{"formula": "Zr4NiCu", "sg": "No. 124", "xc": "PET-OMat-S (machine-learned potential)", "wavenumber of the lowest-lying optical phonon at the Brillouin zone centre (negative if imaginary) [cm-1]": 83.15}
{"formula": "Li2PtH6", "sg": "No. 225", "case": "gallium substitutional on platinum (Ga_Pt), 1 of 8 replaced", "xc": "DFT-HSE06", "calculated maximum gap around the Fermi energy [eV]": 1.531, "calculated energy gap between occupied and unoccupied states [eV]": 0.000, "total magnetic moment per cell [μB]": 1, "maximum atom-resolved spin moment [μB]": 0.075}
{"formula": "CaMg2Ir", "sg": "Cmcm", "case": "(100) surface, 10.6 Å film", "xc": "DFT-PBEsol", "remark": "doubtful", "electronic density of states near the Fermi level (within about 0.2 eV) [states/eV per atom]": 0.494}
{"formula": "Zr2Mo2SiGe", "sg": "No. 11", "xc": "DFT-HSE06", "calculated electronic band gap [eV]": 0.00}
{"formula": "ZrInSn", "sg": "Cmcm", "case": "(001) surface, 6.2 Å film", "xc": "r2SCAN+SOC", "electronic density of states near the Fermi level (within about 0.2 eV) [states/eV per atom]": 0.680}
{"formula": "gray Se", "case": "substitutional aluminum atom (Al_Se), 11.1% Al-doped", "xc": "HSE06+D3(BJ)", "calculated energy gap between occupied and unoccupied states [eV]": 0.000}
{"formula": "Sr2CN2F2", "sg": "No. 164", "case": "oxygen substitutional on fluorine (O_F), 1 of 8 replaced", "xc": "DFT-PBEsol", "total magnetic moment per cell [μB]": 1, "maximum atom-resolved spin moment [μB]": 0.241}
{"formula": "Ru3Co2Ni2", "sg": "No. 8", "case": "(010) surface plane, 6.4 Å thick film", "xc": "DFT-HSE06", "remark": "doubtful: it includes the strain energy of another functional's geometry", "specific surface energy [J/m²]": 2.14}
{"formula": "HfZr3Zn8", "sg": "P3m1", "case": "neutral Zr vacancy (next to 1 Hf, 12 Zn and 3 Zr), 36-atom cell", "xc": "DFT-r2SCAN", "mean outward relaxation of the nearest neighbours around the defect [Å]": -0.022, "max. displacement of host atoms [Å]": 0.291}
{"formula": "LaRhSi", "sg": "No. 198", "case": "(001) surface plane, 6.3 Å thick film", "xc": "DFT-r2SCAN", "electronic density of states near the Fermi level (within about 0.2 eV) [states/eV per atom]": 0.582}
{"formula": "Co3PtPd", "sg": "R3m", "case": "(11-20) surface, 6.6 Å film", "xc": "DFT-PBEsol", "electronic density of states near the Fermi level (within about 0.2 eV) [states/eV per atom]": 1.132, "electron spin polarization in an energy window around EF [%]": -63.79, "maximum atom-resolved spin moment [μB]": 2.047}
{"formula": "ordered Ge0.8Sn0.2", "sg": "No. 12", "xc": "LAK", "remark": "doubtful: it includes the strain energy of another functional's geometry", "enthalpy of formation [eV/atom]": 0.06}
{"formula": "Sr2CuGe2", "sg": "C2/m", "case": "(001) surface, 9.9 Å film", "xc": "DFT-r2SCAN", "electronic density of states near the Fermi level (within about 0.2 eV) [states/eV per atom]": 0.783}
{"formula": "VAlF5", "sg": "Immm", "case": "(001) surface, 3.8 Å film", "xc": "DFT-HSE06", "ionisation energy [eV]": 8.93}
{"formula": "V7Ru", "sg": "No. 229", "case": "neutral ruthenium-on-vanadium antisite (Ru_V) (next to 2 Ru and 6 V), 32-atom host supercell, Ru-rich regime", "xc": "PET-MAD-S 1.6 (machine-learned potential)", "E_f [eV]": -0.80}
{"formula": "Li2O", "sg": "No. 225", "case": "hydrogen substitutional on oxygen (H_O), 1 of 16 replaced", "xc": "DFT-PBEsol", "substitution energy E_sub [eV]": 7.23}